DFT results

Formula; Space group; Functional; Result
triclinic Au5Ga2Al2; P-1, #2; r²SCAN; "imaginary dielectric function ε2 (interband only) at 0.5 eV 84; imaginary dielectric function ε2 (interband only) at 0.75 eV 70; imaginary dielectric function ε2 (interband only) at 1 eV 50; imaginary dielectric function ε2 (interband only) at 1.25 eV 36; imaginary dielectric function ε2 (interband only) at 1.5 eV 31; imaginary dielectric function ε2 (interband only) at 2 eV 24"
Ca3Ag2Zn4; C2/m; r²SCAN; "imaginary dielectric function ε2 (interband only) at 3 eV 4.1; imaginary dielectric function ε2 (interband only) at 5 eV 3.9"